First-principles data

G0W0@r2SCAN + r2SCAN relaxation energies gives a palladium interstitial (Pd_i) in O3W (space group P2_1/c, monoclinic) (remark: a lower state may be missing; less sure for a partly filled d or f shell; a charge may not be stable; the host's gap is unsure; not converged with the cell's size; not checked against measurements) an ε(4+/3+) − E_v of 1.65 eV and an ε(3+/2+) − E_v of 1.73 eV. hybrid DFT (HSE06) predicts that F on O's site next to Ti on Hf's site in HfZrO4 (space group Pc) (an ordered alloy, in its lowest form at each charge) (remark: not checked against measurements) has an ε(0/-) − E_v of 4.84 eV, a ∂(ε(0/-1) − E_VBM)/∂P of 22 meV/GPa and a rate of change with pressure of E_C − E_T for the (0/-1) level of -11 meV/GPa.